formula, case, functional, remark, ΔBE(O 1s) relative to the O mean in the defect-free film [eV]
amorphous form of InGaZnO4, "O atom (of a hydroxyl; neighbours Zn at 1.91 Å (which has 3 O), In at 2.11 Å (6 O), Zn at 2.40 Å (5 O); H at 0.998 Å; 1.0 Å from the defect) at interstitial H (charge -1; as a hydroxyl; nearest metals Zn at 2.2 Å, Zn at 2.4 Å, In at 2.8 Å, Ga at 2.9 Å and Zn at 3.1 Å)", r2SCAN ΔSCF, "a learned potential made the glass; metals trap two of the electrons, and in HSE06 such forms are almost never as stable as charge +1; includes a lasting rearrangement of the glass; without the cell's charged background, about 0.2 eV higher per unit of positive charge", 0.69